Within DFT (PBE), BaGeF6 (space group R-3m) (+1.6% biaxial strain in the (0001) plane) is found to have a lowest zone-centre optic mode frequency (negative when imaginary) of 58.24 cm^-1.
Within DFT (r2SCAN), Ge3Si (space group R3m) is found to have a lowest zone-centre optic mode frequency (negative when imaginary) of 74.08 cm^-1.
Within DFT (PBEsol), Sc2InN3 (space group P-3m1) (-1% biaxial strain in the (10-10) plane) is found to have a lowest zone-centre optic mode frequency (negative when imaginary) of 80.16 cm^-1, an average ε∞ of 9.649 and a zero-frequency electronic refractive index (directional average) of 3.106.
Within MACE-MPA-0 (machine-learned potential), NbV2O6 (space group #164) is found to have a lowest zone-centre optic mode frequency (negative when imaginary) of 98.14 cm^-1.